| crystal | space group | system | method | result |
|---|---|---|---|---|
| Zn₂PCl | P3m1 | -0.75% biaxial strain in the (0001) plane | PBE+D3(BJ) | energy relative to the unstrained cell 1.565 meV/atom; mean in-plane stress, positive in tension -1.127 GPa |
| SrSi₆N₈ | Imm2 | +4.5% shear strain between [001] and [100] | PET-OMat-S (machine-learned potential) | energy relative to the unstrained cell 9.114 meV/atom; shear stress 5.168 GPa |
| CdS | P6₃mc | -1.5% uniaxial strain along [0001] | Stillinger-Weber (force field) | energy relative to the unstrained cell 1.964 meV/atom; uniaxial stress, positive in tension -1.687 GPa |
| La3Tl | Pm-3m | +1.5% biaxial strain in the (001) plane | PET-MAD-S 1.6 (machine-learned potential) | energy relative to the unstrained cell 0.645 meV/atom; mean in-plane stress, positive in tension 0.322 GPa |
| RuIrCl₆ | - | atomically thin sheet, +2% uniaxial strain along a shortest lattice vector | SevenNet-0 (machine-learned potential) | energy relative to the unstrained cell 1.025 meV/atom; uniaxial stress, positive in tension 0.399 N/m |
| PdLi₂O₂ | Immm | -2.25% uniaxial strain along [010], other dimensions held | DFT-PBEsol | energy relative to the unstrained cell 2.981 meV/atom; uniaxial stress, positive in tension -3.647 GPa |
| Ru2PtAgAl | I4mm | +1.5% uniaxial strain along [110] | MACE-MPA-0 (machine-learned potential) | energy relative to the unstrained cell 1.574 meV/atom; uniaxial stress, positive in tension 2.244 GPa |
| Si₃Ge₂Sn | P3m1 | -0.5% biaxial strain in the (0001) plane | PET-MAD-S 1.6 (machine-learned potential) | energy relative to the unstrained cell 0.541 meV/atom; mean in-plane stress, positive in tension -0.752 GPa |
| ordered Hg₀.₈Zn₀.₂Se | R3m | +1% biaxial strain in the (0001) plane | BLYP | energy relative to the unstrained cell 1.762 meV/atom; mean in-plane stress, positive in tension 0.891 GPa |
| Cr₂WTiC₂ | P4mm | -1.5% uniaxial strain along [110] | PET-MAD-S 1.6 (machine-learned potential) | energy relative to the unstrained cell 4.208 meV/atom; uniaxial stress, positive in tension -8.313 GPa |
| PdH | Fm-3m | -0.8% biaxial strain in the (001) plane | MACE-MPA-0 (machine-learned potential) | energy relative to the unstrained cell 0.227 meV/atom; mean in-plane stress, positive in tension -0.525 GPa |
| YSc2InN4 | I4/mmm | -0.8% uniaxial strain along [110] | SevenNet-0 (machine-learned potential) | energy relative to the unstrained cell 0.641 meV/atom; uniaxial stress, positive in tension -1.983 GPa |
| ordered Cd₀.₅Zn₀.₅F₂ | Cmmm | -2% uniaxial strain along [100] | DFT-PBEsol | energy relative to the unstrained cell 2.108 meV/atom; uniaxial stress, positive in tension -2.188 GPa |
| SiO2 | P6222 | +1.5% uniaxial strain along [1-100] | AM05 | energy relative to the unstrained cell 1.222 meV/atom; uniaxial stress, positive in tension 1.967 GPa |
| alpha-LiBO₂ | - | -1.5% biaxial strain in the (001) plane | DFT-PBEsol | energy relative to the unstrained cell 1.923 meV/atom; mean in-plane stress, positive in tension -2.191 GPa |
| PbSe | - | atomically thin sheet, +1% uniaxial strain in its plane, at right angles to a shortest lattice vector | GFN1-xTB (tight binding) | energy relative to the unstrained cell 0.493 meV/atom; uniaxial stress, positive in tension 0.370 N/m |